Simulation summary

Formula, Symmetry, Method, Result, experimental value
MnFe2B4, Immm, r2SCAN, D_calc 6.28 g/cc; energy relative to competing phases 31 meV/atom; atomization energy per atom 5.61 eV atom⁻¹; density of states at the Fermi energy 0.26 per eV per atom, -
LaAgNb2O7, I-4m2, r2SCAN, D_calc 5.58 g/cc; energy relative to competing phases 54 meV/atom; atomization energy per atom 6.36 eV atom⁻¹, -
ordered Mg0.25Hg0.75S, P-43m, r2SCAN+rVV10, D_calc 6.32 g/cc; energy relative to competing phases 54 meV/atom; atomization energy per atom 2.60 eV atom⁻¹, -
Th2C2Se, C2/c, r2SCAN, D_calc 9.36 g/cc; energy relative to competing phases -97 meV/atom; atomization energy per atom 7.04 eV atom⁻¹; density of states at the Fermi energy 0.31 per eV per atom, -
CuGaSnS4, Imma, r2SCAN+rVV10, D_calc 4.73 g/cc; energy relative to competing phases 36 meV/atom; atomization energy per atom 3.87 eV atom⁻¹, -
Heusler Ru2FeSn, -, r2SCAN, D_calc 10.58 g/cc; energy relative to competing phases -41 meV/atom; atomization energy per atom 5.23 eV atom⁻¹; density of states at the Fermi energy 0.47 per eV per atom, -
Zn2ScSbO6, R3, r2SCAN, D_calc 5.89 g/cc; energy relative to competing phases 8 meV/atom; atomization energy per atom 4.84 eV atom⁻¹, -
CuRu3O12, R3c, r2SCAN+U, D_calc 3.12 g/cc; energy relative to competing phases 63 meV/atom, -
strontium hafnate, Pnma, r2SCAN, D_calc 7.64 g/cc; energy relative to competing phases -49 meV/atom; atomization energy per atom 6.99 eV atom⁻¹, density 7.6 g/cm³ (orthorhombic perovskite)
SrRh12B6, R-3m, r2SCAN, D_calc 9.58 g/cc; energy relative to competing phases 15 meV/atom; atomization energy per atom 5.87 eV atom⁻¹; density of states at the Fermi energy 0.77 per eV per atom, -
La4AsTe7, P-4m2, r2SCAN+rVV10, D_calc 6.83 g/cc; energy relative to competing phases 12 meV/atom; atomization energy per atom 4.73 eV atom⁻¹; density of states at the Fermi energy 0.15 per eV per atom, -
Ca3FeRhO6, R-3c, r2SCAN, D_calc 4.79 g/cc; energy relative to competing phases 15 meV/atom; atomization energy per atom 5.42 eV atom⁻¹, -